Calculated properties

* Ta-W compound Ta5W in P4/mmm, (1 1 0) facet, 9.2 Å thick layer: r²SCAN work function φ 4.85 eV
* Ti-Co compound TiCo3 in P63/mmc, (10-10) facet, 10.9 Å thick layer: r²SCAN (remark: doubtful) specific surface energy 2.51 J m⁻²
* Ta-W compound Ta4W3 in I4/mmm, neutral tungsten monovacancy (next to 4 Ta and 4 W), periodic cell with 35 atoms: r²SCAN mean outward relaxation of the nearest neighbours around the defect -0.062 Å, maximum host-atom displacement Δr_max 0.085 Å
* Ni5S5O3 in Cm: r²SCAN mass per unit volume 4.870 g/cc, average nearest-neighbor distance 2.021 Å, cell parameter a 10.34 Å, b 6.247 Å, length of lattice vector c 5.312 Å, lattice angle β of the conventional cell 94.25 degrees
* Li2SeI6 in R-3: MACE-MPA-0+D3(BJ) (machine-learned potential) E_f -0.86 eV/atom
* Zr5NbCN5 in P4/mmm, neutral zirconium monovacancy (next to 1 C and 5 N), periodic cell with 48 atoms: r²SCAN+D3(BJ) DOS near E_F (about ±0.4 eV) 0.272 states/eV per atom
* K3MgZn2As3O12 in C2: DD-RSH-CAM theoretical band gap E_g 8.25 eV
* Nb2CSb in R-3m, (11-20) surface, 11.4 Å film: LDA (remark: doubtful: it includes the strain energy of another functional's geometry) specific surface energy 2.30 J m⁻²
* W-Ni-Zn compound WNi3Zn2 in P4/mmm, (1 1 0) facet, 7.5 Å thick layer: PBEsol work function φ 4.73 eV
* Pt-Cu-Al compound Pt4Cu2Al9 in P-1, substitutional lithium on the copper site, 1 of 4 replaced: r²SCAN substitutional energy 0.67 eV
* mercury telluride (HgTe) in P3221, substitutional bismuth on the mercury site, 1 of 12 replaced: LDA substitutional energy 0.28 eV
* Hf-Co-Au compound Hf2Co2Au in P4/mbm, (1 0 1) facet, 10.2 Å thick layer: HSE06 work function φ 3.67 eV